Q: What does r2SCAN meta-GGA give for an O atom (bonded to 2 In and 1 Ga; 3.15 Å from the defect) at an O vacancy holding one H (charge +1; as H on metal; the missing O was bonded to 1 In and 3 Zn; nearest metals Zn at 1.8 Å, Zn at 2.0 Å, In at 2.2 Å, Zn at 2.6 Å and Ga at 3.3 Å) in non-crystalline InGaZnO4 (remark: such values missed their lab check; a learned potential made the glass)?
A: The quadrupole coupling C_Q of ¹⁷O is 5.63 MHz and the field-gradient asymmetry η is 0.16.